DFT results

A surface Hf atom (bonded to 6 O, and to F of the adsorbate; 1.8 Å below the adsorbate-free surface's top heavy atom) beside intact adsorbed XeF2 on monoclinic HfO2(-111) hydroxylated to 2.3 bridged and 2.3 terminal OH groups/nm² (adsorbate coverage of 0.76 per nm²) was studied in PBEsol ΔSCF on r2SCAN+rVV10 geometries (remark: its lab check passed, but had no case like this; at best metastable, as a reacted form is lower; less sure for a transition metal in a compound), where its core-level Hf 4f7/2 binding-energy shift (relative to the substrate's own line) equals 0.22 eV.